With G0W0@r2SCAN, we obtain for hexagonal Mg2Cu3Ge [P63/mmc] an excited-electron lifetime at 2 eV from one-shot GW of 13.9 fs, a G0W0 electron inelastic scattering length at 2 eV of 9.4 nm, a G0W0 electron inelastic scattering length at 5 eV of 2.5 nm, a hot-hole lifetime at 2 eV (G0W0) of 12.8 fs and a G0W0 hole inelastic mean free path at 2 eV of 4.7 nm. With r2SCAN, for the best-conducting or the mean polarisation, we obtain for Mn3Ni5 [Cmmm] (remark: above a zero of ε1 at 0.50 eV that is too damped to count) a lowest plasmon energy for the electric field along the most conductive direction or averaged over directions of 11.43 eV.